{"formula": "TiZr2HfO8", "sg": "P-42m", "case": "neutral Ti_Zr, 24-atom simulation cell, with respect to the elemental phases", "xc": "SevenNet-l3i5 (machine-learned potential)", "E_form [eV]": 1.60}